According to r²SCAN on r²SCAN+rVV10 geometries, one H2O molecule in densified amorphous SiO2 (at one cell's bottleneck, in a ring of 10 Si and 10 O atoms, centred 1.91 Å from the nearest atom of the undisturbed glass, closest contact H to O 1.69 Å) (remark: not checked against measurements; the glass is a bond-switching model) has a permeation activation energy E_P (maximum along the most favorable pathway through the glass, measured from the free gas) of 0.73 eV and an energy barrier for diffusion along the easiest path through the glass (highest point minus lowest-energy site) of 1.13 eV.

At the rev-vdW-DF2 on r²SCAN+rVV10 geometries level, one NO molecule in amorphous Si4O5N2 (at one cell's bottleneck, in a ring of 6 Si, 1 N and 5 O atoms, centred 1.97 Å from the nearest atom of the undisturbed glass, closest contact N to O 2.33 Å) (remark: not checked against measurements; a learned potential made the glass; the search can miss sites where the gas takes an electron or reacts) shows a permeation activation energy E_P (maximum along the most favorable pathway through the glass, measured from the free gas) of 1.31 eV and an energy barrier for diffusion along the easiest path through the glass (highest point minus lowest-energy site) of 1.62 eV.

According to r²SCAN on r²SCAN+rVV10 geometries, one HCl molecule in organosilicate glass (SiCOH) with two methyl groups to three Si (modelled as Si27C18O45H54) (at one cell's bottleneck, centred 1.96 Å from the nearest atom of the undisturbed glass, closest contact H to O 1.91 Å) (remark: not checked against measurements; the glass is a bond-switching model; a lower path may be missing) has a permeation activation energy E_P (maximum along the most favorable pathway through the glass, measured from the free gas) of 0.06 eV and an energy barrier for diffusion along the easiest path through the glass (highest point minus lowest-energy site) of 0.30 eV.